Calculated properties

Calculations on a sheet of WSSe [R3m, #160] (1 layer) with DFT (LDA) yield a cleavage energy of 0.2 J/m².
Calculations on BiSbTe3 [P21/m, #11] with DFT-PBEsol (remark: doubtful: the gap is so narrow that the bands may be crossed or inverted) yield a calculated E_gap of 0.0 eV.
Calculations on the FeCoNi(010) surface [Imm2, #44] (7.0 Å film) with DFT (LDA) yield a surface energy per unit area of 3.1 J/m².
Calculations on the monoclinic Cr3Te4(001) surface (6.1 Å film) with PET-OMat-S (machine-learned potential) yield a surface energy per unit area of 0.6 J/m².
Calculations on a (110) film of LiZnN (about 10 Å thick) with rSCAN yield a calculated smallest direct gap of 0.786 eV.
With DFT-PBEsol, we obtain for the Vac_{V}^× defect in VO2(R) (24-atom cell) a density of states within about 0.4 eV of the Fermi energy of 0.329 states/eV per atom, a degree of spin polarisation around EF of 51.93 %, a net spin magnetisation per cell of 2.92 μ_B and a highest spin moment of any atom of 0.809 μ_B.
With DFT-PBEsol, we obtain for Al4Hf3C6 [R-3m, #166] a density of states within about 0.4 eV of the Fermi energy of 0.139 states/eV per atom.
With DFT-PBEsol, we obtain for ScIn6GaO12 [R3, #146] a ΔE_mix vs. R32 In3GaO6 and R32 ScIn3O6 of 2.272 meV/atom.